Ge2Sb2Te5 (space group P3m1) by r2SCAN+D4 -> V/N 30.4 A^3/atom
TlIn(BO3)2 (space group R-3) by a fit to the RPA's screening (on r2SCAN's bands) -> inverse screening radius 1.43 Å⁻¹